Calculated properties

## hexagonal ordered Cs0.5Rb0.5MgBr1.5I1.5 in No. 187
PBEsol results
remark: doubtful: the cell and its end members may not have kept one structure
mixing energy relative to Cs2Mg2Br3I3 and Rb2Mg2Br3I3 in the P-6m2 structure: 0.973 meV per atom